Calculated properties

Within GGA-PBEsol, Sc$_3$GaO$_6$ in R3 ((11$\bar{2}$0) plane strained biaxially by +3%, remaining dimensions unchanged) (remark: doubtful) is found to have a harmonic mean of the directional hole effective masses of 1.354 m₀.

PbBiFeTiO$_6$ in Imm2 (biaxially strained by -0.5% in the (100) plane) was studied in GGA-PBEsol, where its harmonic mean of the directional hole effective masses equals 1.926 m₀, its highest spin magnetic moment among all atomic sites equals 3.861 Bohr magnetons, its energy difference ΔE with respect to the unstrained lattice equals 0.507 meV/atom and its avg. in-plane stress (+ = tension) equals -0.904 GPa.

ordered CsI$_{0.5}$Br$_{0.5}$ in P4/mmm was studied in GGA-PBEsol, where its harmonic mean of the directional hole effective masses equals 1.087 m₀.

Within GGA-PBE, ordered In$_{0.5}$Al$_{0.5}$NO$_4$ in C2 is found to have a harmonic mean of the directional hole effective masses of 3.624 m₀.

SiO$_2$ in Fddd (biaxially strained by -0.5% in the (001) plane) was studied in GGA-PBEsol, where its harmonic mean of the directional hole effective masses equals 2.365 m₀, its energy difference ΔE with respect to the unstrained lattice equals 0.361 meV/atom and its avg. in-plane stress (+ = tension) equals -0.658 GPa.

Sr2HfSnO6 in P4/mmm (at 10 GPa) was studied in GGA-PBEsol (remark: doubtful), where its harmonic mean of the directional hole effective masses equals 1.202 m₀.

LaTaO4 in Cmmm was studied in r²SCAN, where its harmonic mean of the directional hole effective masses equals 1.308 m₀.

LaYCr2O6 in R3 (at 5 GPa) was studied in GGA-PBE, where its harmonic mean of the directional hole effective masses equals 5.264 m₀ and its highest spin magnetic moment among all atomic sites equals 2.208 Bohr magnetons.